First-principles data

KTlSn2Br6 (No. 146) by PBEsol+SOC (remark: doubtful: it includes the strain energy of another functional's geometry) => energy relative to the composition-weighted average of TlSnBr3 and KSnBr3 in their R3c forms -0.140 meV per atom